First-principles data

We ran PBE-D3(BJ) on GaPO4-LAU at T = 193 K and p = 1 bar and found that its framework energy above the quartz analogue is 11.9 kJ/mol per T.
When cancrinite-type AlAsO4 at 8 bar and 395 K is calculated with PBE-D3(BJ), the framework energy above the quartz analogue is 12.6 kJ/mol per T.
We ran PBE-D3(BJ) on LAU-type SiGeO4 at 190 K and 3 bar and found that its framework energy above the quartz analogue is 17.8 kJ/mol per T.
We ran PBE-D3(BJ) on SiO2 with ATO topology at 207 K and 6 bar and found that its framework energy above the quartz analogue is 8.5 kJ/mol per T.
We ran PBE-D3(BJ) on cancrinite-type AlPO4 at 3.6 bar and 352 K and found that its framework energy above the quartz analogue is 10.4 kJ/mol per T.